Calculated properties

crystal, symmetry, method, result
ScInN2, R3m, GGA-PBEsol, long-wavelength refractive index (mean over directions) 2.668
Ba2CuO2I, R-3m, GGA-PBEsol, long-wavelength refractive index (mean over directions) 2.052; birefringence (extraordinary less ordinary index) -0.042